Within r²SCAN+SOC, La3S4 (I-43d) (remark: doubtful: the average over energy may be far from the value at the Fermi level itself, and can even change the other way) is found to have a density of states within about 0.4 eV of the Fermi energy of 0.673 states/eV per atom.
In substituting for Al in Pd2Au2Al (I4/mmm) (1 in 5) was studied in DFT (PBEsol), where its density of states within about 0.4 eV of the Fermi energy equals 0.312 states/eV per atom.
Within DFT (r2SCAN), Ag-site Mg (site 5 of 5) in CuAg4 (P4/mmm, #123) (with 6.25% magnesium) (remark: doubtful: differences from other cells or methods may come from unequal k-meshes, smearings or other settings) is found to have a density of states within about 0.4 eV of the Fermi energy of 0.264 states/eV per atom.
Ca2Pd2Ag (C2/m) was studied in DFT (PBEsol) (remark: doubtful: it relaxed to a cell whose proportions differ from the given one's by over 8%), where its density of states within about 0.4 eV of the Fermi energy equals 0.355 states/eV per atom.
Within DFT-LDA, Cr2ScYO8 (I-4m2, #119) is found to have a density of states within about 0.4 eV of the Fermi energy of 0.422 states/eV per atom, a spin polarization near the Fermi level of 81.12 % and a largest local magnetic moment (spin contribution) of 0.821 μB.
S-site Cl (site 2 of 7) in WTa3S7Se (Cm, #8) (1 in every 21 substituted) was studied in DFT (r2SCAN), where its density of states within about 0.4 eV of the Fermi energy equals 0.465 states/eV per atom.
RhCaGeSi2 (I4mm, #107) was studied in vdW-DF-cx, where its density of states within about 0.4 eV of the Fermi energy equals 0.374 states/eV per atom.
TiZr3Hf3N7 (I4mm, #107) was studied in r²SCAN+SOC, where its density of states within about 0.4 eV of the Fermi energy equals 0.336 states/eV per atom.
CoRh4V4 (I4/mmm, #139) was studied in DFT (PBEsol), where its density of states within about 0.4 eV of the Fermi energy equals 1.067 states/eV per atom.
Within DFT (PBEsol), B-site C (3-fold site) in Fe2UB6 (Immm, #71) (1 in every 18 substituted) is found to have a density of states within about 0.4 eV of the Fermi energy of 0.748 states/eV per atom, a spin polarization near the Fermi level of 20.89 %, a cell spin magnetic moment of 3.629 μB and a largest local magnetic moment (spin contribution) of 0.903 μB.
A neutral Au interstitial in Y3Pt2Au3 (P31m) (24-atom cell) was studied in hybrid DFT (HSE06), where its density of states within about 0.4 eV of the Fermi energy equals 0.444 states/eV per atom.
Within DFT (r2SCAN), a neutral Ge vacancy (site 1 of 4) in Sn3Ge4Si5 (P1, #1) (24 atoms per supercell) is found to have a density of states within about 0.4 eV of the Fermi energy of 0.168 states/eV per atom.
Within HSEsol, a neutral Pd vacancy (site 1 of 3) in Pd4MgBa2Sb3 (P-4m2, #115) (40 atoms per supercell) is found to have a density of states within about 0.4 eV of the Fermi energy of 0.369 states/eV per atom.
CaC6 (R-3m) was studied in HISS, where its density of states within about 0.4 eV of the Fermi energy equals 0.157 states/eV per atom.
Within BEEF-vdW, Co substituting for Ni in YbNi2Si2 (I4/mmm) (1 in 10) (remark: doubtful) is found to have a density of states within about 0.4 eV of the Fermi energy of 0.627 states/eV per atom.
Within DFT (r2SCAN), ordered Mo2.5W0.5Si (P-4m2, #115) is found to have a density of states within about 0.4 eV of the Fermi energy of 0.452 states/eV per atom, a G_Hill of 143.1 GPa, an E_Hill of 364.8 GPa, a formation energy referenced to the Pm-3n phases of Mo3Si and W3Si of -1.191 meV per atom, a Voigt-Reuss-Hill Poisson ratio ν_VRH of 0.275 and a vL (polycrystal) of 6.714 km/s.
Within OFR2, AlCu2Ti3 (P4/mmm, #123) is found to have a density of states within about 0.4 eV of the Fermi energy of 1.051 states/eV per atom.
Within DFT (r2SCAN), C-site Si (next to 1 Al) in Al3Y5C4 (P4/mbm, #127) (1 in every 16 substituted) is found to have a density of states within about 0.4 eV of the Fermi energy of 0.285 states/eV per atom.
A neutral Ta vacancy (4-fold site) in GaTa5Si2 (I4/mcm, #140) (32 atoms per supercell) was studied in SCAN+rVV10, where its density of states within about 0.4 eV of the Fermi energy equals 0.381 states/eV per atom.
A neutral Zn-on-Fe antisite in AlZnFe2 (P4/mmm, #123) (32 atoms per supercell) was studied in DFT (r2SCAN), where its density of states within about 0.4 eV of the Fermi energy equals 0.512 states/eV per atom, its spin polarization near the Fermi level equals -34.21 % and its largest local magnetic moment (spin contribution) equals 2.693 μB.
Ta-site W (site 3 of 3) in Ta3HfC3 (R3m, #160) (1 in every 12 substituted) was studied in r²SCAN+SOC, where its density of states within about 0.4 eV of the Fermi energy equals 0.344 states/eV per atom.
A neutral Ag vacancy (site 2 of 3) in Ag3Hf (P4/nmm, #129) (32 atoms per supercell) was studied in DFT (r2SCAN), where its density of states within about 0.4 eV of the Fermi energy equals 0.324 states/eV per atom.
Within DFT-LDA, Ni-site Fe (site 2 of 3) in Ni3Pd2Co3 (P3m1, #156) (with 8.33% iron) is found to have a density of states within about 0.4 eV of the Fermi energy of 1.162 states/eV per atom, a spin polarization near the Fermi level of -63.64 %, a cell spin magnetic moment of 32.76 μB and a largest local magnetic moment (spin contribution) of 2.809 μB.
Within DFT (r2SCAN), spinel Ni2MnO4 (remark: doubtful: two programs disagree under PBEsol) is found to have a density of states within about 0.4 eV of the Fermi energy of 0.425 states/eV per atom and a largest local magnetic moment (spin contribution) of 3.662 μB.
La-site Ca in AlGa3Pt4La2 (P-4m2, #115) (1 in every 8 substituted) was studied in hybrid DFT (HSE06), where its density of states within about 0.4 eV of the Fermi energy equals 0.485 states/eV per atom.
Within DFT (r2SCAN), Ga-site Zn in GaNi5Ir2 (Fmmm, #69) (1 in every 4 substituted) is found to have a density of states within about 0.4 eV of the Fermi energy of 1.280 states/eV per atom.
Within DFT (r2SCAN), a neutral Ni vacancy (5-fold site) in YNi3Si3 (I4/mmm) (28-atom cell) is found to have a density of states within about 0.4 eV of the Fermi energy of 0.394 states/eV per atom.
A neutral Pt-on-Mg antisite in PtY3Mg3Si2 (P-62m, #189) (27 atoms per supercell) was studied in hybrid DFT (HSE06), where its density of states within about 0.4 eV of the Fermi energy equals 0.333 states/eV per atom.
Within DFT-LDA, La6SbBi5 (C2/m, #12) is found to have a density of states within about 0.4 eV of the Fermi energy of 0.196 states/eV per atom.
The neutral Ar interstitial in Ag2Au7 (P-31m, #162) (27 atoms per supercell) was studied in DFT (PBEsol) (remark: doubtful), where its density of states within about 0.4 eV of the Fermi energy equals 0.302 states/eV per atom.
Within DFT (PBEsol), Ta2LaSiGeC (P4mm, #99) is found to have a density of states within about 0.4 eV of the Fermi energy of 0.533 states/eV per atom and a formation energy referenced to the P4/mmm phases of LaTa2Si2C and LaTa2Ge2C of -2.594 meV per atom.
Within HSEsol, a neutral Rh vacancy (11-fold site) in YRh4Ga2Al (R-3m) (32-atom cell) is found to have a density of states within about 0.4 eV of the Fermi energy of 0.228 states/eV per atom.